| Crystal | Symmetry | Case | Functional | Remark | Result |
|---|---|---|---|---|---|
| HfSSe stacked AbC BaC on a HfSe₂ layer, its Se side down and S side up (Se-Hf-S) | - | stacking notation starts at the bottom, capitals mark anions, common in-plane lattice imposed on the layers | optB86b-vdW | not checked against measurements | ΔV (top vacuum − bottom vacuum) -55.0 mV; interlayer shear mode (SM) frequency for rigid layers 12.1 cm-1; rigid-layer breathing mode frequency 27.8 cm-1 |
| Ga-Zn-O in the amorphous phase (Ga:Zn at. ratio 1:1) | - | Ga atom (with a share of the trapped electrons; neighbours O at 1.84 and 1.84 Å; H at 1.79 Å; nearest metal Ga at 2.31 Å; 1.44 Å from the defect) at an O vacancy holding one H (charge -1; as H on metal; the missing O was bonded to 2 Ga and 1 Zn; nearest metals Ga at 1.4 Å, Ga at 2.0 Å, Zn at 2.0 Å, Ga at 3.3 Å and Ga at 3.5 Å) | r2SCAN ΔSCF | not checked against measurements; a learned potential made the glass; metals trap two of the electrons; includes a lasting rearrangement of the glass; without the cell's charged background, about 0.2 eV higher per unit of positive charge | gallium 2p core-level binding energy minus its mean value in the film without defects -0.51 eV |
| amorphous phase of In-Ga-Zn-O with 1:1:2 cation stoichiometry | - | H atom (neighbours Zn at 1.76 Å (which has 4 O), Zn at 1.77 Å (4 O); nearest O at 2.50 and 2.52 Å) at interstitial H (charge -1; as H on metal; nearest metals Zn at 1.8 Å, Zn at 1.8 Å, Zn at 2.5 Å, Zn at 2.7 Å and In at 3.0 Å) | HSE06 on r2SCAN geometries | such values missed their lab check, which had only other elements; a learned potential made the glass; usually not the lowest form at this charge | ²H quadrupole coupling C_Q (eQV_zz/h) -0.033 MHz; EFG asymmetry parameter η 0.77 |
| orthorhombic IrSi (iridium monosilicide) | Pnma | dissolved Pd, chemical potentials bounded by the elemental phases or spontaneous vacancy formation, competing compounds not considered | RPBE on r2SCAN geometries | not checked against measurements | activation energy for interstitial diffusion at equilibrium under Ir-rich conditions, referenced to the most stable site 3.18 eV; activation energy for interstitial diffusion at equilibrium under Si-rich conditions, referenced to the most stable site 4.50 eV |
| 4H-silicon carbide | - | O–Al defect pair (Oᵢ–Al_Si), energetically preferred configuration in each charge state | HSE06 | not checked against measurements | minimum principal component of the elastic dipole tensor for q = 0 (positive = expansive) 12.7 eV; intermediate principal elastic dipole component, charge 0 (sign convention: positive = expansive) 13.0 eV; largest principal value of the elastic dipole tensor in charge state 0 (positive for lattice expansion) 30.5 eV |
| aqueous cleavage of the Si-O bond of Si(CH₂OH)(OH)₂-OSiH₃ (a cluster model of a low-k film or a silane's monolayer) by H₃PO₄ | - | microsolvated by 3 extra waters, 1 mol/L etchant, associative route | LC-ωPBE-D3(BJ)/SMD//B3LYP-D4 | this method missed its lab check | activation free energy at 25 °C (largest rise from the reactants or any earlier minimum) 63.6 kJ/mol; log10 of the Eyring rate constant per bond (s⁻¹) at 25 °C and 1 M etchant 1.6 |
| oxygen-vacancy–nitrogen complex near the interface of Al₂SiO₅-capped GaN(0001) | - | interface 1 between GaN (Ga face, (0001)) and amorphous Al₂SiO₅, 0.8 Å into the Al₂SiO₅ | HISS | one site in one model; shallow levels aren't counted | preferred charge state in the p-type limit (Fermi level at the GaN VBM) 3 e; thermodynamically stable charge state at EF = E_CBM in GaN -1 e |
| the aqueous cleavage of the Si-N bond of Si(OH)3-NHSi(NH2)3 (a cluster model of silicon nitride) by F⁻ | - | 3 further explicit waters, etchant at 1 mol/L, associative path | r2SCAN-D4/SMD//B3LYP-D4 | this method missed its lab check | Gibbs free energy of the product complex relative to the separated reactants at 25 °C -9.1 kJ/mol |
| silicon-rich hydrogenated amorphous silicon nitride (SiN:H) with 13% H (modelled as Si52N56H16) | - | reaction Si-Si + NH3 → Si-NH2 + H-Si of one molecule with one Si-Si bond, lowest found in a search over such bonds | PBE0-D3(BJ) on r2SCAN+rVV10 geometries | the same calculation in r2SCAN+rVV10 missed its lab check on reaction energies; the glass is a bond-switching model | reaction energy relative to the gas-phase molecule and the pristine glass (negative = exothermic) -2.38 eV |
| SiH4 adsorbed on Si-terminated PtSi(011) (axes b < a < c) precovered with 3.8 CH2CHCH2 per nm² | - | in-plane cell area 1.58 nm² | RPBE//rev-vdW-DF2 | the same calculation in rev-vdW-DF2 missed its lab check on clean surfaces | ΔE_ads (negative for stable adsorption) 0.21 eV; change in E_ads with respect to the pristine surface (positive = less strongly bound) 0.08 eV |
| diamond(100)-(2×1), with one H on each dimer atom, after replacing 15.8 H per nm² by Br | - | surface area of 1.01 nm² per cell | r2SCAN+rVV10 | a rebuilt layer, which a real surface needn't reach; this method missed its lab check on level shifts | highest occupied state of the slab's upper half relative to the vacuum level -5.46 eV; LUMO level of the upper half of the slab relative to vacuum -4.04 eV |
| monoclinic zirconia | - | Y–F defect pair (Y_Zr–F_O), charge +1, spin 1/2, on the O site with 3 Zr at a mean 2.09 Å, about C1 symmetry, nucleus: O with 3 Zr at 2.05 to 2.18 Å, 2.82 Å from the atom with the most spin | PBEsol on HSE06 geometries | - | isotropic ¹⁷O hyperfine constant A_iso -4.87 MHz; ¹⁷O anisotropic hfi parameter (A∥ − a)/2 -10.6 MHz; ¹⁷O quadrupolar coupling constant CQ -1.20 MHz; Voronoi spin population of the atom 0.069 electrons |
| an O vacancy holding one H in amorphous Al-Sn-Zn oxide (Al:Sn:Zn = 1:2:4) | - | mean over sites | DD-PBE0 | a learned potential made the glass; not checked against measurements; some of its traps are shallow in r2SCAN, and may ionise in a larger cell; at some sites another trap is over 1 eV lower | (+1/-1) level's depth below the conduction band minimum 0.01 eV; energy of the conduction band minimum relative to the (+1/-1) transition level, after any downhill hop at each charge -0.02 eV |
| stibnite Sb2S3 | Pnma | Ge on S's site, on the 4c site with 3 Sb neighbours at a mean 2.75 Å | HSE06 | - | nearest-neighbour distance dNN of Ge (neighbour: S), charge +4 2.35 Å; off-centre displacement of the Ge atom at charge +4 1.76 Å; nearest-neighbour distance dNN of Ge (neighbour: S), charge +2 2.28 Å; off-centre displacement of the Ge atom at charge +2 1.92 Å; nearest-neighbour distance dNN of Ge (neighbour: S), charge 0 2.41 Å; off-centre displacement of the Ge atom at charge 0 0.61 Å |
| gas-phase ion-pair formation e⁻ + RhCp(NCMe) → Rh(NCMe)⁺ (rearranged) + Cp⁻ + e⁻ | - | NCMe: acetonitrile | ωB97M-V//ωB97X-D3(BJ) | not checked against measurements; far from the other functionals | thermodynamic threshold (T = 0 K) 7.62 eV |
| AlClF adsorbate on NiAl(100), Al-terminated | - | - | rev-vdW-DF2 | - | Bader charge on the adsorbate (net) -0.73 e; work-function difference between the surface with and without the adsorbate, one adsorbate per 1.0 nm² 0.80 eV; ω_max of the adsorbate (harmonic) 516 cm-1 |
| the gas-phase dissociative ionization e⁻ + InMe2(SiMe3) → InMe(SiMe3) + CH3⁺ + 2 e⁻ | - | - | CCSD(T)//ωB97X-D3(BJ) | not checked against measurements | thermodynamic threshold (T = 0 K) 12.48 eV |
| wurtzite GaN | P63mc | Mg on Ga's site next to interstitial F, charge -1, spin 1/2, about Cs symmetry, nucleus: Ga with 4 N at 1.95 to 1.96 Å, 1.95 Å from the atom with the most spin, mean of 2 alike | HSE06 | the isotropic part lacks core polarization | ⁶⁹Ga A-tensor eigenvalue of least magnitude -73.1 MHz; intermediate-magnitude principal value of the ⁶⁹Ga hyperfine tensor -74.4 MHz; principal value of A(⁶⁹Ga) with the greatest magnitude -79.4 MHz |
| isolated slab with 5 metal-atom layers built from bulk antipolar Pbca Hf₀.₅Zr₀.₅O₂ in the (211) orientation | - | clean film at a biaxial strain of +3%, Hf planes alternating with Zr planes, indexed to a 10.0 × 5.2 × 5.1 Å bulk cell | r2SCAN on r2SCAN+rVV10 geometries | not checked against measurements; it may have no barrier to the lower form; only metastable | specific surface energy (mean of both faces, relative to the equally strained crystal) 1.39 J m-2; ΔE vs. unstrained bulk m-phase (P21/c) 515.8 meV per cation; magnitude of the vacuum-level step across the film 0.08 eV |
| reaction 5 TiCpCl3(g) + 31/4 Si3H8(g) → Ti5Si3(s) + 5 cyclo[CH(SiH3)CHCHCHCH](g) + 15/2 SiCl2(g) + 8 H2(g) + 31/4 SiH4(g) | - | - | RPBE//rev-vdW-DF2 | this method missed its lab check, putting depositions too far uphill | electronic energy of reaction 14.67 eV; reaction free energy ΔG(T = 200 °C, pi = 1 bar for each gas) 4.98 eV; reaction free energy ΔG(T = 300 °C, pi = 1 bar for each gas) 3.19 eV; reaction free energy ΔG(T = 400 °C, pi = 1 bar for each gas) 1.43 eV |
| the reaction IrCl(CO)3* + H* → Ir(CO)3* + HCl* on Al/Ir-terminated IrAl(110) precovered with 7.8 H per nm² | - | 1.02 nm² cell | RPBE//rev-vdW-DF2 | the layer rearranges into a higher form than its reference, and a lower one may exist; the clean surface's value is doubtful | ΔETS relative to the clean surface (gas-phase reference for both) 0.50 eV |
| pristine monoclinic HfO₂(1̄11) | - | one impact of a neutral 25 eV Ar atom, incidence at 55° to the normal, projectile path 1.80 Å from Hf 1.2 Å under the surface top and 1.58 Å from O 0.4 Å under the surface top, 0 K slab, when the force on the projectile is greatest | r2SCAN+rVV10 on r2SCAN geometries | not checked against measurements; one trajectory, not a mean | system potential energy measured from that of the unperturbed target and the free projectile 9.45 eV |
| Ga vacancy near the GaAs(110)/HfO₂ interface | - | 1.1 Å into the GaAs from interface 2, the lower (110) face of GaAs against HfO₂, site bonded to 3 As + 1 O | HISS | one site in one model; one charge is only metastable; includes a wider rearrangement of the stack; the defect moves or rebonds away from this site; not converged with the cell's size; the same calculation in HSE06 missed its lab check | Fermi level position above the GaAs VBM where the stable charge state changes between -1 and -2 1.78 eV |
| Langmuir-Hinshelwood step hfac* + CH₃OH* → Hhfac* + CH₃O* on Ir(211) | - | Hhfac: hexafluoroacetylacetone (enol), hfac: hexafluoroacetylacetonate | harmonic transition-state theory on RPBE//rev-vdW-DF2 | - | log10 k_fwd (s⁻¹ per site, unit coverages) at 200 °C 4.7; log10 k_fwd (s⁻¹ per site, unit coverages) at 300 °C 5.9; log10 k_fwd (s⁻¹ per site, unit coverages) at 400 °C 6.7; base-10 logarithm of the per-site reverse rate constant in s⁻¹ at 300 °C and unit coverages 5.8 |
| O vacancy with added NH near the a-HfO₂/a-In₂O₃ interface | - | distance from interface 1 into the amorphous In₂O₃: 1.3 Å | r²SCAN | one site in one model; the glass itself may hold the carrier; the passivant doesn't stay bonded at the defect; the defect moves or rebonds away from this site; includes a wider rearrangement of the stack; an unsure charge correction; its depth differs with its charge; the same calculation in HSE06 missed its lab check | trap energy ET − EV for the +6/+5 transition, with respect to the a-In₂O₃ valence band 0.96 eV |
| PdSi | Pnma | free-standing 0.45 nm diameter [100] nanowire, 6 atoms per repeat, as Pd3Si3, 300 K, current along the wire | PBEsol + non-self-consistent spin-orbit coupling on rescaled r2SCAN geometries | not checked against measurements; partly reconstructed from the ideal cut; gapped, so only thermal carriers conduct and the value is very unsure | G_ball 0.0045 G₀; area-normalized ballistic conductance 0.0022 ×10¹⁵ S/m²; bulk-normalized ballistic conductance per area 0.0037; relative conductivity σ/σ_bulk (constant-τ approximation, same τ for both) 0.0010 |
| rutile (101) TiO₂/SnO₂ SL | - | 1 cation layers alternating with 3, unstressed Pc phase | PBEsol | not checked against measurements | frequency of the lowest optical mode at Γ in the 48-atom cell without LO-TO splitting 94 cm-1; frequency of the highest zone-center optical mode (48 atoms per cell, no LO/TO splitting) 753 cm-1 |
| low-cristobalite SiO₂ (101) facet terminated by single silanols at 4.9/nm² | - | Si atom (in H3O2Si; bonded to 2 H and O, and to O of the surface) of the adsorbed product of the step O-SiH3* + H2O2 → O-SiH2(OOH)* + H2 (earlier: SiH3(NiPr2) binds at O-H and loses NiPr2 as HNiPr2), adsorption density 0.61 nm⁻² | r2SCAN+rVV10 | the product may have lower forms | bonded Si–H distance 1.48 Å; bonded Si–O distance 1.66 Å; Si–O(surf) bond length 1.62 Å; z − z(top heavy atom of the adsorbate-free surface) 1.3 Å |
| cubic GaSb (gallium antimonide) | F4̄3m | recoiling Sb atom, one simulation of a primary knock-on atom with 4 bonds to gallium, 0 K cell of 144 atoms, launched with 13.1 eV roughly 3° off [100] and 52° from head-on toward a bonded neighbor, launch line passing 2.0 Å from the gallium atom 4.7 Å ahead | RPBE on r2SCAN geometries | not checked against measurements | maximum potential energy along the trajectory relative to the perfect crystal 9.52 eV |
| 3C-gallium phosphide | - | Pt dopant on a Ga site (Pt_Ga), spin-polarized, total moment 1 μB at charge state 0 and 0 μB at charge state -1 | r²SCAN | the spin is unsure; a lower electronic state was found; such barriers missed their lab check, and real ones can be far lower | Marcus barrier for electron capture in charge state 0 1.27 eV; Marcus barrier for hole capture in charge state -1 0.46 eV |
| monoclinic gallium oxide | - | Be dopant on a Ga site (Be_Ga), charge 0, spin 1/2, on the Ga site with 4 O at a mean 1.84 Å, about Cs symmetry, nucleus: Ga with 6 O at 1.94 to 2.09 Å, 4.19 Å from the atom with the most spin, mean of 2 alike | r2SCAN on HSE06 geometries | the isotropic part lacks core polarization; in a test radical the isotropic part was over 25% off the all-electron value | isotropic hf interaction constant a of ⁶⁹Ga -5.71 MHz; ⁶⁹Ga anisotropic hyperfine parameter b (A∥ = a + 2b) 0.20 MHz |
| trigonal Ta₂C (tantalum hemicarbide) | P3̄m1 | Pt dopant on a Ta site (Pt_Ta), chemical potentials bounded by the elemental phases or spontaneous vacancy formation, competing compounds not considered | r²SCAN | not checked against measurements | solution energy of Pt under Ta-rich conditions, relative to bulk Pt 2.39 eV; solution energy of Pt under C-rich conditions, relative to bulk Pt 1.29 eV |